First-principles data

crystal  space group  system  theory  remark  result
A7 Sb  -  biaxially strained by -3% in the (10-10) plane  HSE12s  -  DOS within ~0.2 eV of E_F 0.067 states/eV per atom; E(ε) − E(0) 9.806 meV/atom; mean biaxial stress (tension positive) -1.731 GPa
Ti5In  P-62m, hexagonal  biaxially strained by +0.5% in the (0001) plane  HSE06  -  DOS within ~0.2 eV of E_F 0.562 states/eV per atom; E(ε) − E(0) 0.712 meV/atom; mean biaxial stress (tension positive) 1.295 GPa
BaN2  I4/mmm  -  r2SCAN  -  DOS within ~0.2 eV of E_F 0.573 states/eV per atom; Fermi-surface average of v_F 5.311 10⁵ m/s; G_H 27.56 GPa; VRH-averaged elastic modulus E 72.29 GPa; single-crystal elastic constant C11 84.16 GPa; single-crystal elastic constant C12 62.99 GPa
BaGa4Al3  P4/mmm, tetragonal  -  LDA  -  DOS within ~0.2 eV of E_F 0.298 states/eV per atom
BaMg2AgAu  I4mm, tetragonal  -  PBEsol  -  DOS within ~0.2 eV of E_F 0.501 states/eV per atom; G_H 17.02 GPa; VRH-averaged elastic modulus E 45.47 GPa; single-crystal elastic constant C11 60.95 GPa; single-crystal elastic constant C12 35.85 GPa; single-crystal elastic constant C13 38.54 GPa
LaSc2Zn  P4/mmm, tetragonal  -  r2SCAN  -  DOS within ~0.2 eV of E_F 1.179 states/eV per atom; orientationally averaged unscreened plasma frequency 3.715 eV; ω_p (basal plane) 4.082 eV; unscreened plasma frequency along c 2.843 eV; mean ρ_0 × λ over crystal directions 13.54 10⁻¹⁶ Ω m²; resistivity–mean free path product in the basal plane 11.92 10⁻¹⁶ Ω m²
Mg2NiN2  C2/m, monoclinic  biaxially strained by -1.5% in the (001) plane  vdW-DF-cx  -  DOS within ~0.2 eV of E_F 0.223 states/eV per atom
Zr2N  Pnnm  -  MS0  -  DOS within ~0.2 eV of E_F 0.464 states/eV per atom
NiIn2  I4/mcm, tetragonal  -  optB86b-vdW  doubtful  DOS within ~0.2 eV of E_F 0.453 states/eV per atom
Ni2AuCd  P4/mmm, tetragonal  under uniaxial strain of -1% in the [100] direction  BEEF-vdW  -  DOS within ~0.2 eV of E_F 1.051 states/eV per atom; Fermi-surface average of v_F 2.671 10⁵ m/s; E(ε) − E(0) 0.440 meV/atom; uniaxial stress σ (positive in tension) -0.498 GPa
Fe2Cu3  I4/mmm, tetragonal  -  PBEsol  -  DOS within ~0.2 eV of E_F 0.786 states/eV per atom; spin polarisation in the vicinity of the Fermi level -51.04 %; G_H 65.63 GPa; VRH-averaged elastic modulus E 174.5 GPa; single-crystal elastic constant C11 283.8 GPa; single-crystal elastic constant C12 64.52 GPa
SrIrZn2  R3m, rhombohedral  biaxially strained by -1.5% in the (0001) plane  LDA  -  DOS within ~0.2 eV of E_F 0.462 states/eV per atom; Fermi-surface average of v_F 4.190 10⁵ m/s
Co3NCl2I  Pm  -  PBEsol+SOC  -  DOS within ~0.2 eV of E_F 0.781 states/eV per atom; largest atomic spin magnetic moment 1.558 μB; maximum magnitude of the site-projected orbital moment 0.101 μB
La4GaPS2  P2/m  -  r2SCAN  -  DOS within ~0.2 eV of E_F 0.342 states/eV per atom
YGa  Cmcm, orthorhombic  in the unit cell of YSi  PBEsol  -  DOS within ~0.2 eV of E_F 0.808 states/eV per atom; Fermi-surface average of v_F 3.079 10⁵ m/s
YFe2Ga2C  P4/mmm  -  PBEsol+SOC  -  DOS within ~0.2 eV of E_F 0.632 states/eV per atom
YAu4Ag2  I4/mmm, tetragonal  -  WC  -  DOS within ~0.2 eV of E_F 0.530 states/eV per atom
Pd7In  I4/mmm, tetragonal  +3% axial strain along [100] at fixed cross-section  PBEsol  -  DOS within ~0.2 eV of E_F 1.319 states/eV per atom; E(ε) − E(0) 8.949 meV/atom; uniaxial stress σ (positive in tension) 6.067 GPa
BaPt2As  I-42d, tetragonal  under uniaxial strain of -2% in the [110] direction  PBEsol  doubtful  DOS within ~0.2 eV of E_F 0.322 states/eV per atom
CuTeF6  Fm-3m, cubic  -  HSEsol  -  DOS within ~0.2 eV of E_F 0.137 states/eV per atom
1T-HfTe2  P-3m1, trigonal  1.5 GPa  rev-vdW-DF2  -  DOS within ~0.2 eV of E_F 0.236 states/eV per atom; Fermi-surface average of v_F 4.272 10⁵ m/s
La2PtSn3  Imm2, orthorhombic  -  PBEsol  -  DOS within ~0.2 eV of E_F 0.543 states/eV per atom
Pd3Cd2  I4/mmm  -  vdW-DF-C09  -  DOS within ~0.2 eV of E_F 0.301 states/eV per atom
FeCo2PdN  P4/mmm, tetragonal  -  HSE06  -  DOS within ~0.2 eV of E_F 0.241 states/eV per atom; spin polarisation in the vicinity of the Fermi level -70.01 %; largest atomic spin magnetic moment 3.297 μB
Zr2NbCN  C2, monoclinic  -  PBEsol  -  DOS within ~0.2 eV of E_F 0.365 states/eV per atom
BaIrNiCu  R3m, rhombohedral  biaxially strained by +0.8% in the (0001) plane  r2SCAN  -  DOS within ~0.2 eV of E_F 0.555 states/eV per atom; E(ε) − E(0) 2.479 meV/atom; mean biaxial stress (tension positive) 2.321 GPa
Mg5Y3  I4/mmm, tetragonal  in the unit cell of Mg5Sc3  HSE06  -  DOS within ~0.2 eV of E_F 0.563 states/eV per atom
HfScZn2  Fm-3m, cubic  -  rSCAN  -  DOS within ~0.2 eV of E_F 0.808 states/eV per atom; Fermi-surface average of v_F 2.710 10⁵ m/s
TaSi  I4_1md, tetragonal  -  PBEsol  -  DOS within ~0.2 eV of E_F 0.827 states/eV per atom; Fermi-surface average of v_F 2.466 10⁵ m/s
TaPd2In  P4/mmm  -  LDA (VWN)  -  DOS within ~0.2 eV of E_F 0.657 states/eV per atom; Fermi-surface average of v_F 4.940 10⁵ m/s
CuRh4Ti5  P4/mmm, tetragonal  -  PBEsol  doubtful  DOS within ~0.2 eV of E_F 1.135 states/eV per atom
CuSn  P2_1/m, monoclinic  -  PBEsol  -  DOS within ~0.2 eV of E_F 0.345 states/eV per atom; Fermi-surface average of v_F 10.41 10⁵ m/s